Simulation summary

Al3SbTe3 (space group P21) / r²SCAN+rVV10 / formation energy from the elements -0.4 eV/atom
Tl2MgTe2 (space group Ibam) / r²SCAN+rVV10 / volume 34 Å³/atom
ZnCo₂B₂ (space group Cmmm) / r²SCAN / net magnetic moment μ 0.0 μ_B/atom
CuThCsPo₃ (space group P2₁/m), (201̄) facet / r²SCAN+rVV10 (remark: perhaps lowered by a distortion) / E_surf 0.3 J m-2
VRhO₄ (space group P2₁) / r²SCAN+U / volume 10 Å³/atom
ZnCdGe₂As₄ (space group I4̄), (102) facet / r²SCAN / E_surf 0.7 J m-2
Ta₂CrAlO₈ (space group Imm2), (010) facet / r²SCAN / E_surf 1.1 J m-2
PtHgCd (space group P-62m), (10-11) surface, slab: large / learned potential, on a structure that it relaxed and DFT didn't / oxygen adsorption energy predicted by a machine-learning interatomic potential on a structure optimised by the potential rather than by DFT 1.56 eV / OH adsorption energy from a machine learning potential (structure relaxed with that potential, not DFT) 0.19 eV / machine-learning force field (MLFF) ΔE_ads(O) − ΔE_ads(OH) after MLFF relaxation with no DFT refinement 1.37 eV